First-principles data

We ran r2SCAN on the (011) face of orthorhombic ScHf₄N₅ (Immm) and found that its E_vac − E_F is 2.84 eV.
We ran r2SCAN on the (110) surface of Sc2TiN3 (I4/mmm) and found that its E_vac − E_F is 2.41 eV.
When the (113) face of tetragonal Ta₅W₃ (P4/mmm) is calculated with r2SCAN+rVV10, the E_vac − E_F is 4.08 eV.
We ran r2SCAN on the (112) face of tetragonal Zr₂Ge (I4/mcm) and found that its E_vac − E_F is 3.47 eV.
When the (303̄2) face of hexagonal LuRhSn (P6̄2m) is calculated with r2SCAN, the E_vac − E_F is 4.03 eV.
When the (130) face of orthorhombic PaZrCo (Fddd) (no spin) is calculated with r2SCAN, the E_vac − E_F is 3.83 eV.
We ran r2SCAN+rVV10 on the (331) face of cubic Lu₂IrAg (Fm3̄m) and found that its E_vac − E_F is 3.59 eV.
When the (013) face of monoclinic BaPd₂Bi₂ (P2₁/m) is calculated with r2SCAN, the E_vac − E_F is 3.63 eV.
When the (001) face of tetragonal NdScSi (I4/mmm) is calculated with PBEsol, the E_vac − E_F is 2.50 eV.
When the (103) face of tetragonal LaIr₂In₇ (I4/mmm) is calculated with r2SCAN, the E_vac − E_F is 3.40 eV.
We ran r2SCAN on the (101) face of tetragonal RuIn₂ (P4/mmm) and found that its E_vac − E_F is 4.18 eV.
We ran r2SCAN on the (132) surface of LaMn2PN (Cmcm) and found that its E_vac − E_F is 3.04 eV.
We ran r2SCAN on the (001) face of monoclinic Ni₂InGe (P2₁/m) (no spin) and found that its E_vac − E_F is 3.77 eV.
When the (110) face of tetragonal SrZnIn₃ (I4mm) is calculated with r2SCAN, the E_vac − E_F is 3.65 eV.
When the (20-1) surface of Li2Ta3N5 (C2/m) is calculated with r2SCAN, the E_vac − E_F is 3.23 eV.
We ran r2SCAN on the (10-10) surface of CoRh3Al10 (P63/mmc) (no spin) and found that its E_vac − E_F is 4.41 eV.
We ran r2SCAN+rVV10 on the (311) face of tetragonal Ta₃Ru₅B₂ (P4/mbm) and found that its E_vac − E_F is 4.61 eV.
We ran r2SCAN+rVV10 on the (201) face of monoclinic KPb₄Se₅ (C2/m) and found that its E_vac − E_F is 4.69 eV.
When the (001) face of orthorhombic Y₂Ge (Pnma) is calculated with r2SCAN, the E_vac − E_F is 3.24 eV.
We ran r2SCAN on the (311) face of fcc Th and found that its E_vac − E_F is 3.30 eV. Experiment gives Th (Fm-3m) a work function of 3.35 eV (outgassed surface, thermionic emission).
We ran r2SCAN on the (010) face of orthorhombic HfGaGe (Cmcm) and found that its E_vac − E_F is 4.12 eV.
When the (0001) face of rhombohedral TaCo₃ (R3̄m) is calculated with r2SCAN, the E_vac − E_F is 4.97 eV.
When the (001) face of tetragonal GdNiSb₂ (P4/nmm) is calculated with r2SCAN, the E_vac − E_F is 4.73 eV.
When the (110) face of cubic perovskite BaNbO₃ (Pm3̄m) is calculated with r2SCAN, the E_vac − E_F is 2.97 eV.
We ran r2SCAN on the (110) face of cubic Sc₃CdN (Pm3̄m) and found that its E_vac − E_F is 2.69 eV.
When the (111) face of cubic Fe₃Ni₁₃ (Im3̄m) is calculated with r2SCAN, the E_vac − E_F is 4.96 eV.
We ran r2SCAN on the (101̄4) face of rhombohedral Pd₃S₂ (R32) and found that its E_vac − E_F is 5.37 eV.
When the (310) face of CsCl-type CeHg (Pm3̄m) is calculated with r2SCAN, the E_vac − E_F is 3.06 eV.
When the (201) face of orthorhombic La₃CuSn₂ (Pnma) is calculated with PBEsol, the E_vac − E_F is 3.32 eV.
When the (013̄) face of triclinic Ti₇Ta₈SnC₁₆ (P1̄) is calculated with r2SCAN, the E_vac − E_F is 3.65 eV.
We ran r2SCAN+rVV10 on the (10-13) surface of WOs3 (P63/mmc) and found that its E_vac − E_F is 4.80 eV.
We ran r2SCAN on the (310) face of tetragonal Zr₅TaSi₄ (P4/m) and found that its E_vac − E_F is 3.83 eV.